Crystal, Case, Functional, Enthalpy of mixing from the two-dimensional end members BiSb3Se2Te4 and GaSb3Se2Te4 of the same structure type [meV atom⁻¹]
GaBiSb6Se4Te8, nanosheet, PET-OMat-S (machine-learned potential), 1.496